First-principles data

ScAgHfS$_{4}$ [Imma] was studied in hybrid DFT (HSE06), where its E$_{form}$ equals -1.59 eV per atom.